MoW2N3 (P-62c), +1% biaxial strain in the (11-20) plane
functional: PBEsol
remark: doubtful: the cell's symmetry or starting geometry may have kept it from a lower structure
average nearest-neighbor distance ⟨d_NN⟩: 2.180 Å
minimum first-shell distance around N: 2.172 Å
longest N bond length in the first coordination shell: 2.202 Å

Zr2NbV2Re intermetallic (C2/m), (010) biaxial strain, ε = +3%
functional: optB86b-vdW
average DOS within approximately ±0.2 eV of the Fermi level: 1.150 states/eV per atom

hafnium titanium oxide Hf3TiO8 (Amm2)
functional: PBE
formation energy from the elements: -3.26 eV per atom

TiW2CN2 (Amm2)
functional: r2SCAN
volume: 10.2 Å^3/atom